An O atom (bonded to 1 In, 1 Ga and 2 Zn at 1.87 to 2.14 Å) in low-density amorphous InGaZnO₄ (5.53 g/cm³) (defect-free, quenched sample 8) was studied in r2SCAN with semicore states (remark: such values missed their lab check; a learned potential made the glass), where its ¹⁷O QCC (C_Q) equals 3.17 MHz.